{"formula": "Rb2CdPuS4", "sg": "P2/m", "xc": "r²SCAN+rVV10", "E_form [eV per atom]": -1.45}